[r²SCAN] WH (tungsten monohydride) in P63/mmc, hexagonal: lowest ω_opt(Γ) (< 0 if imaginary) = 143.1 cm^-1
[PET-OMat-S+D3(BJ) (machine-learned potential)] bismuthinite (bismuth sulfide), shear strain of +2.4% between the [010] and [100] directions: lowest ω_opt(Γ) (< 0 if imaginary) = 25.31 cm^-1
[r²SCAN] D03-ordered triiron aluminide, -1% equibiaxial strain in (001): lowest ω_opt(Γ) (< 0 if imaginary) = 177.3 cm^-1
[r²SCAN] CdHg5S4Te2 in P3m1, +3% uniaxial strain along [11-20], other dimensions held: lowest ω_opt(Γ) (< 0 if imaginary) = 15.21 cm^-1
[SevenNet-l3i5+D3(BJ) (machine-learned potential)] YScIn2N4 in P4mm, tetragonal, +1% equibiaxial strain in (001): lowest ω_opt(Γ) (< 0 if imaginary) = 102.6 cm^-1
[HSE06] InGaAl2Sb4 in I-4: lowest ω_opt(Γ) (< 0 if imaginary) = 57.81 cm^-1
[r²SCAN+D3(BJ)] Cu2SnBr6 in R-3: lowest ω_opt(Γ) (< 0 if imaginary) = 48.01 cm^-1
[PBEsol] NiPtBi2 in P-3m1: lowest ω_opt(Γ) (< 0 if imaginary) = 92.25 cm^-1
[HSE06] Ta2CrIr in P4/mmm, tetragonal, at a pressure of 4 GPa: lowest ω_opt(Γ) (< 0 if imaginary) = 114.7 cm^-1
[PBEsol] ordered Mg0.25Zn0.75Se0.75Te0.25 in R3m, rhombohedral: lowest ω_opt(Γ) (< 0 if imaginary) = 32.43 cm^-1
[PBEsol] MnFe2Co3 in P4/mmm, tetragonal: lowest ω_opt(Γ) (< 0 if imaginary) = 154.9 cm^-1
[PBEsol] ordered ZrSiTe0.5Se0.5 in P4mm, tetragonal, +1% equibiaxial strain in (110): lowest ω_opt(Γ) (< 0 if imaginary) = 89.53 cm^-1
[HSEsol] ordered Sc0.5In0.5WN3 in Pm, monoclinic, -2% equibiaxial strain in (100): lowest ω_opt(Γ) (< 0 if imaginary) = 58.09 cm^-1
[r²SCAN] CaH4O2BrCl in Cm, on the lattice of SrH4O2BrCl: lowest ω_opt(Γ) (< 0 if imaginary) = 40.76 cm^-1
[PBEsol] Ca2PdNiZn in Imm2, orthorhombic: lowest ω_opt(Γ) (< 0 if imaginary) = 102.4 cm^-1
[CHGNet 0.3.0 (machine-learned potential)] La4AlGa3 in Cm, -1% biaxial strain in the (001) plane (remark: doubtful: it relaxed to a cell whose proportions differ from the given one's by over 8%): lowest ω_opt(Γ) (< 0 if imaginary) = 35.15 cm^-1